hybrid DFT (HSE06) predicts that Ti$_{3}$Ta [Cmcm] has a calculated band gap of 0.0 eV. Experimentally, Ti3Ta (phase not stated) has a band gap of 0 eV (a metal, no gap).
DFT (r2SCAN) predicts that InAlPBi [P2221] has an enthalpy of formation of -0.2 eV per atom.
DFT (PBEsol) gives SnGeSi$_{2}$O$_{8}$ [Cmm2] (remark: without LO-TO splitting) a top zone-centre optical mode of 865 cm-1.
DFT (r2SCAN) gives SrPbTi$_{2}$O$_{6}$ [Pmm2] (remark: doubtful) a reciprocal of the direction-averaged inverse hole effective mass of 1.051 m_0.
DFT (r2SCAN) gives WPd$_{3}$ [I4/mmm] (+1% strain applied along the [110] axis) a calculated band gap of 0.0 eV.
DFT (PBEsol) gives Heusler Co$_{2}$MnSb (under 6 GPa) a density of electronic states g(E) within roughly 0.2 eV on either side of the Fermi level of 0.843 states/eV per atom, an average band velocity magnitude at E$_{F}$ of 2.513 10⁵ m/s, a spin polarisation in the vicinity of the Fermi level of -48.83 % and a maximum atom-resolved spin moment of 3.357 μ_B.
SG4 gives PdSnTe$_{2}$ [R-3m] a volume of 24 Å^3/atom.
SevenNet-0 (machine-learned potential) predicts that MgPd$_{2}$Ga [P4/mmm] has a lowest optical phonon frequency at Γ (imaginary shown as negative) of 81.79 cm-1.
PET-OMat-S (machine-learned potential) predicts that SnPtGe [F-43m] has an enthalpy of formation of -0.4 eV per atom.
LAK predicts that MgTa2Zr [P4mm] has a volume of 21 Å^3/atom.
MACE-MPA-0 (machine-learned potential) gives Y$_{2}$CoPtB [P4/mmm] (-1.5% (110) biaxial strain) a volume of 18 Å^3/atom.
DFT (PBEsol) predicts that NaCl-type indium monotelluride (+1.2% (111) biaxial strain) has a density of electronic states g(E) within roughly 0.2 eV on either side of the Fermi level of 0.471 states/eV per atom, an average band velocity magnitude at E$_{F}$ of 9.876 10⁵ m/s, a total energy per atom referenced to zero strain of 1.609 meV atom⁻¹ and an average of the two in-plane principal stresses (tension taken as positive) of 0.724 GPa.
DFT-LDA predicts that Y$_{2}$Ag$_{2}$Te [P-6m2] (in the unit cell of Y$_{2}$Cu$_{2}$Te) has a density of electronic states g(E) within roughly 0.2 eV on either side of the Fermi level of 0.537 states/eV per atom.
hybrid DFT (HSE06) predicts that ScGaF$_{6}$ [Fm-3m] has a conduction-band effective mass of 0.62 m_0.
HISS gives YZnGa2Al4 [P4/mmm] a calculated band gap of 0.0 eV.
LDA (VWN) gives TiCu2Al [P63/mmc] a calculated band gap of 0.0 eV.
PET-OMat-S (machine-learned potential) predicts that Co$_{4}$Nb$_{3}$V [I4/mmm] has an enthalpy of formation of 0.0 eV per atom.
DFT (PBEsol) gives In3AsSb2 [Imm2] a volume of 32 Å^3/atom.
optB88-vdW gives CrB-type vanadium monoboride (-1.2% (100) biaxial strain) a lowest optical phonon frequency at Γ (imaginary shown as negative) of 270.6 cm-1.
DFT (PBEsol) predicts that PdIn$_{2}$ [I4/mcm] (-0.8% (100) biaxial strain) has a lowest optical phonon frequency at Γ (imaginary shown as negative) of 77.71 cm-1.
DFT (r2SCAN) predicts that InAsS$_{4}$ [I-4] has an enthalpy of formation of -0.3 eV per atom.
SG4 gives GaAl$_{4}$N$_{5}$ [Imm2] (+1% strain applied along the [100] axis) a total energy per atom referenced to zero strain of 0.936 meV atom⁻¹ and a uniaxial stress σ (positive in tension) of 2.911 GPa.
DFT (PBEsol) predicts that Zr2TaNb5S12 [P1] (remark: doubtful: the gap is so narrow that the bands may be inverted) has a conduction-band effective mass of 0.43 m_0.
DFT (PBEsol) predicts that Mg2Pb2Se3Te [Cm] has an enthalpy of formation of -0.8 eV per atom.